{"formula": "additional F atom in a-Ta50Si20N30", "case": "in one cell, at the highest saddle of the easiest endless path, with nearby atoms Ta 2.11, Ta 2.17, N 2.31, N 2.37, Ta 2.40, Ta 2.48, Ta 2.65 Å away, without zero-point energy", "xc": "DFT-r2SCAN", "remark": "not checked against measurements; the glass itself settled at a site, which makes this unsure; a most stable site has a host atom moved to another place, and a lower one may have been missed; for H in metallic glasses such barriers are mostly above the measured ones; a learned potential made the glass", "activation energy of diffusion [eV]": 2.03}